Simulation summary

| Crystal | Symmetry | Case | Theory | Remark | Result |
|---|---|---|---|---|---|
| Y3C | Immm | (010) surface, 5.0 Å film | HSE06 hybrid DFT | doubtful | DOS near E_F (about ±0.2 eV) 0.455 states/eV per atom |
| Ti4MoCo3 | P4/mmm | (110) surface, 6.4 Å film | r2SCAN+rVV10 | - | DOS near E_F (about ±0.2 eV) 0.890 states/eV per atom |
| (1 1 0) cubic TiRhCoZn surface | F-43m | film thickness 6.2 Å | GGA-PBEsol | - | DOS near E_F (about ±0.2 eV) 0.655 states/eV per atom |
| MoCo2Pt | - | film, in (100) orientation,, ~7 Å thick | TM | - | DOS near E_F (about ±0.2 eV) 1.053 states/eV per atom; spin polarization P close to the Fermi level -22.18 %; maximum local spin moment 1.465 μB |
| tetragonal ScZrSi | P4/nmm | - | WC | - | DOS near E_F (about ±0.2 eV) 0.777 states/eV per atom |
| (1 1 0) tetragonal CaNbRh2 surface | P4/mmm | film thickness 4.4 Å | HSE06 hybrid DFT | - | DOS near E_F (about ±0.2 eV) 0.675 states/eV per atom |
| ordered Ta1.5Nb0.5Mn | - | film, in (110) orientation,, approximately 9 Å thick, {110} in cubic notation, with rhenium replacing the outermost manganese | HSE06 hybrid DFT | - | DOS near E_F (about ±0.2 eV) 0.650 states/eV per atom |
| NbMo | - | (110) film, about 9 Å thick, with W for the outermost Nb | GGA-PBEsol | doubtful | DOS near E_F (about ±0.2 eV) 0.669 states/eV per atom |